First-principles data

Calculations on Li4Se3S in P3m1 (+1.8% shear strain between [0001] and [11-20]) with MACE-MPA-0 (machine-learned potential) yield a total energy per atom referenced to zero strain of 0.105 meV per atom and a shear stress of 0.097 GPa.
With MACE-MPA-0 (machine-learned potential), we obtain for GaRhSr in P4/nmm, no. 129 (-1.5% (001) biaxial strain) a total energy per atom referenced to zero strain of 2.926 meV per atom and a mean in-plane stress σ_∥ (positive = tensile) of -1.280 GPa.
Calculations on SnCaS₂ in P4/mmm, no. 123 (-1.5% (001) biaxial strain) with DFT-PBEsol yield a total energy per atom referenced to zero strain of 5.682 meV per atom and a mean in-plane stress σ_∥ (positive = tensile) of -2.634 GPa.
Calculations on rock-salt GaN in Fm-3m (+4.5% biaxial strain in the (110) plane) with DFT (r2SCAN) yield a total energy per atom referenced to zero strain of 62.03 meV per atom and a mean in-plane stress σ_∥ (positive = tensile) of 21.84 GPa.
Calculations on Ag₂Cs₃Cl₂Br₃ in I4/mmm, no. 139 (under uniaxial strain of +2% in the [110] direction, other dimensions fixed) with r²SCAN+SOC yield a total energy per atom referenced to zero strain of 1.637 meV per atom and a uniaxial stress (+ tensile, − compressive) of 0.677 GPa.
With GFN1-xTB (tight binding), we obtain for 2H-SiC in P6₃mc, no. 186 (under uniaxial strain of +1.6% in the [1-100] direction, other dimensions fixed) a total energy per atom referenced to zero strain of 3.507 meV per atom and a uniaxial stress (+ tensile, − compressive) of 6.148 GPa.
Calculations on tetragonal HgCu₂I₄ (+3% strain applied along the [001] axis) with DFT (LDA) yield a total energy per atom referenced to zero strain of 1.465 meV per atom and a uniaxial stress (+ tensile, − compressive) of 0.503 GPa.
Calculations on S in P3₂21, no. 154 (+3.6% [1-100]/[11-20] shear strain) with PET-OMat-S+D3(BJ) (machine-learned potential) yield a total energy per atom referenced to zero strain of 0.684 meV per atom and a shear stress of 0.257 GPa.
With Stillinger-Weber (force field), we obtain for ZnHg₄Se₂Te₃ in R3m, no. 160 ((11-20) biaxial strain, ε_∥ = -3%, ε_⊥ = 0) a total energy per atom referenced to zero strain of 19.02 meV per atom and a mean in-plane stress σ_∥ (positive = tensile) of -3.534 GPa.
Calculations on CuInSe2 in P-4m2 (+3% biaxial strain in the (001) plane, other dimensions held) with DFT-PBEsol yield a total energy per atom referenced to zero strain of 16.63 meV per atom and a mean in-plane stress σ_∥ (positive = tensile) of 3.550 GPa.
Calculations on orthorhombic ZnCu₂SiS₄ (under uniaxial strain of +2.25% in the [001] direction, other dimensions fixed) with AM05 yield a total energy per atom referenced to zero strain of 4.769 meV per atom and a uniaxial stress (+ tensile, − compressive) of 3.740 GPa.
With DFT-PBEsol, we obtain for orthorhombic AgCNS in Pnnm, no. 58 ((001) biaxial strain, ε_∥ = -3%, ε_⊥ = 0) a total energy per atom referenced to zero strain of 5.060 meV per atom and a mean in-plane stress σ_∥ (positive = tensile) of -1.610 GPa.
With MACE-MPA-0 (machine-learned potential), we obtain for WTa₂SiC₄ in P3m1, no. 156 (-1.6% (0001) biaxial strain) a total energy per atom referenced to zero strain of 4.776 meV per atom and a mean in-plane stress σ_∥ (positive = tensile) of -3.906 GPa.
With DFT-PBEsol, we obtain for MoV₆ in R-3, no. 148 (-3% (0001) biaxial strain) (remark: doubtful) a total energy per atom referenced to zero strain of 12.46 meV per atom.
With DFT-PBEsol, we obtain for Mg2PbSiSb4 in I-4 (-0.8% biaxial strain in the (001) plane) a total energy per atom referenced to zero strain of 0.590 meV per atom and a mean in-plane stress σ_∥ (positive = tensile) of -0.364 GPa.
Calculations on Al₂Ag₂Mg in C2/m, no. 12 (+1.2% (001) biaxial strain) with DFT (r2SCAN) (remark: doubtful) yield a total energy per atom referenced to zero strain of 1.928 meV per atom.
Calculations on SnSi₃ in Cm, no. 8 ((001) biaxial strain, ε_∥ = +3%, ε_⊥ = 0) with DFT (r2SCAN) yield a total energy per atom referenced to zero strain of 23.39 meV per atom and a mean in-plane stress σ_∥ (positive = tensile) of 4.997 GPa.
With r²SCAN+D3(BJ), we obtain for Sn₃SSe₅ in R3, no. 146 (+3.6% [1-100]/[11-20] shear strain) a total energy per atom referenced to zero strain of 4.379 meV per atom and a shear stress of 1.512 GPa.
With rev-vdW-DF2, we obtain for BaGaAlSe4 in P4/nbm (+0.75% biaxial strain in the (001) plane) a total energy per atom referenced to zero strain of 0.542 meV per atom and a mean in-plane stress σ_∥ (positive = tensile) of 0.437 GPa.
With PET-OMat-S (machine-learned potential), we obtain for Hf₂Ge in I4/mcm, no. 140 (+3% strain applied along the [100] axis) a total energy per atom referenced to zero strain of 9.991 meV per atom and a uniaxial stress (+ tensile, − compressive) of 5.606 GPa.
With SevenNet-l3i5 (machine-learned potential), we obtain for BiInO₄ in Cmmm, no. 65 (+0.75% (001) biaxial strain) a total energy per atom referenced to zero strain of 0.941 meV per atom and a mean in-plane stress σ_∥ (positive = tensile) of 1.429 GPa.
With SevenNet-0+D3(BJ) (machine-learned potential), we obtain for MgCdZn4Se2Te4 in C222 (+3.6% shear strain between [100] and [010]) a total energy per atom referenced to zero strain of 1.912 meV per atom and a shear stress of 0.593 GPa.
Calculations on RhIrBaO₆ in P312, no. 149 (+0.5% strain applied along the [0001] axis) with HISS+SOC yield a total energy per atom referenced to zero strain of 0.102 meV per atom and a uniaxial stress (+ tensile, − compressive) of 0.460 GPa.
Calculations on MgMoN2 in P63/mmc (+1.6% uniaxial strain along [11-20], other dimensions held) with DFT-PBEsol yield a total energy per atom referenced to zero strain of 3.848 meV per atom and a uniaxial stress (+ tensile, − compressive) of 8.562 GPa.
Calculations on Ca₂NI in P6₃/mmc, no. 194 (+2% (10-10) biaxial strain) with CHGNet 0.3.0 (machine-learned potential) yield a total energy per atom referenced to zero strain of 4.664 meV per atom and a mean in-plane stress σ_∥ (positive = tensile) of 1.625 GPa.
With r²SCAN+rVV10, we obtain for CdI2-type SiS₂ (+1% strain applied along the [11-20] axis) a total energy per atom referenced to zero strain of 1.082 meV per atom and a uniaxial stress (+ tensile, − compressive) of 1.990 GPa.
Calculations on AlRu₂Nb in Fm-3m, no. 225 (+1.6% strain applied along the [001] axis) with hybrid DFT (HSE06) yield a total energy per atom referenced to zero strain of 4.384 meV per atom and a uniaxial stress (+ tensile, − compressive) of 6.061 GPa.
Calculations on Al₃In₂As₂Sb₃ in R3m, no. 160 (-3% (0001) biaxial strain) with DFT-PBEsol yield a total energy per atom referenced to zero strain of 19.68 meV per atom and a mean in-plane stress σ_∥ (positive = tensile) of -3.796 GPa.
Calculations on Al₂CaSrSi₂O₈F₂ in C2, no. 5 (-2.25% (010) biaxial strain) with PET-OMAD-S (machine-learned potential) yield a total energy per atom referenced to zero strain of 9.375 meV per atom and a mean in-plane stress σ_∥ (positive = tensile) of -6.227 GPa.
With DFT (r2SCAN), we obtain for ZnTe in P6₄22, no. 181 (-0.8% strain applied along the [1-100] axis) a total energy per atom referenced to zero strain of 0.440 meV per atom and a uniaxial stress (+ tensile, − compressive) of -0.602 GPa.
Calculations on α-quartz GeO₂ in P3₁21, no. 152 (+4.5% [1-100]/[11-20] shear strain) with rigid-ion Morse (force field) yield a total energy per atom referenced to zero strain of 3.184 meV per atom and a shear stress of 1.373 GPa.
With PET-OMat-S (machine-learned potential), we obtain for Cu (+2% strain applied along the [110] axis) a total energy per atom referenced to zero strain of 1.755 meV per atom and a uniaxial stress (+ tensile, − compressive) of 2.219 GPa.